Calculated properties

orthorhombic Sr3Pd3Sn [Cmcm, orthorhombic] was studied in Meep, on r2SCAN+rVV10, where its wire-grid extinction ratio at 365 nm equals 16.2 dB and its wire-grid transmittance at 365 nm equals 61 %.
Within Meep, on r2SCAN, orthorhombic HfNbB2 [Amm2, orthorhombic] is found to have a wire-grid extinction ratio at 365 nm of 34.9 dB and a wire-grid transmittance at 365 nm of 64 %.
tetragonal BeCdSn2As4 [I-42m, tetragonal] (gap: own, wavelength: 365, period: 100, width: 30, height: 150) was studied in Meep, on r2SCAN+rVV10, where its wire-grid extinction ratio at 365 nm equals 33.8 dB and its wire-grid transmittance at 365 nm equals 60 %.
Tl2MnSnTe4 [I-42m] was studied in Meep, on r2SCAN with the gap of HSE06, where its wire-grid extinction ratio at 365 nm equals 32.2 dB and its wire-grid transmittance at 365 nm equals 64 %.
TiCrAs2 [P-3m1] was studied in Meep, on r2SCAN, where its wire-grid extinction ratio at 365 nm equals 29.6 dB and its wire-grid transmittance at 365 nm equals 65 %.
Within Meep, on r2SCAN, IrSi [P213] is found to have a wire-grid extinction ratio at 365 nm of 40.0 dB and a wire-grid transmittance at 365 nm of 62 %.
Within Meep, on r2SCAN, tetragonal Nb5Se4 [I4/m, tetragonal] is found to have a wire-grid extinction ratio at 365 nm of 26.5 dB and a wire-grid transmittance at 365 nm of 65 %.
Within Meep, on r2SCAN+U with the gap of HSE06, cubic MnSc2O4 [Fd-3m, cubic] is found to have a wire-grid extinction ratio at 365 nm of 0.0 dB and a wire-grid transmittance at 365 nm of 96 %.